Computed values

With r²SCAN, we obtain for Pd on the Au site in AuCu intermetallic (Pmma) (1 in every 16 substituted) an electronic density of states near the Fermi level (within about 0.4 eV) of 0.271 states/eV per atom.

With r2SCAN+SOC, we obtain for yttrium indium phosphide (YIn7P8) (Fmmm) (closely spaced dopants) an electronic density of states near the Fermi level (within about 0.4 eV) of 0.398 states/eV per atom.